{"formula": "Mo thermal ALD on Mo(111) with Mo(N(CH3)2)4 as the precursor and N2H4 as the co-reactant", "case": "doses: 10 Pa for 2 s then 100 Pa for 10 s, with 5 s purges", "xc": "a mean-field microkinetic model on RPBE//rev-vdW-DF2 (worse than guessing on published processes)", "remark": "this model missed its lab check; the model has no sink for the precursor's carbon, so any that stays limits growth; saturation is unsure, as dense layers rebuild the surface; no growth of Mo, with solid Mo2C favoured; that may be false, as this functional puts deposition too far uphill", "net Mo GPC at 100 °C [atoms/nm²]": 0.00, "net Mo GPC at 200 °C [atoms/nm²]": 0.00, "net Mo GPC at 300 °C [atoms/nm²]": 0.00, "net Mo GPC at 400 °C [atoms/nm²]": 0.00}
{"formula": "thermal ALD of MoSi2 by sequential MoCl4, then SiCl4, then H2 exposures on Mo/Si-terminated tetragonal-phase MoSi2(110)", "case": "doses: 10 Pa for 2 s then 100 Pa for 10 s then 100 Pa for 10 s, with 5 s purges", "xc": "a mean-field microkinetic model on r²SCAN+rVV10//rev-vdW-DF2 (worse than guessing on published processes)", "remark": "this model missed its lab check; self-limited growth, off the film's composition", "net Mo GPC at 400 °C [atoms/nm²]": 2.4, "net Si GPC at 400 °C [atoms/nm²]": 0.00}